Calculated properties

Compound, Case, Functional, Remark, O K-edge XAS onset shift vs. the same atom in the defect-free structure [eV], O K-edge NEXAFS centroid shift referenced to the same atom without the defect [eV]
non-crystalline InGaZnO4, "O atom (of a hydroxyl; neighbours Ga at 2.02 Å (which has 6 O), In at 2.23 Å (5 O), In at 2.48 Å (5 O); H at 0.981 Å; 0.98 Å from the defect) at interstitial H (charge +1; as a hydroxyl; nearest metals In at 2.3 Å, Ga at 2.4 Å, In at 2.5 Å, Ga at 2.6 Å and Ga at 2.9 Å)", r2SCAN with a full core hole, such values missed their lab check; a learned potential made the glass, 1.96, 1.07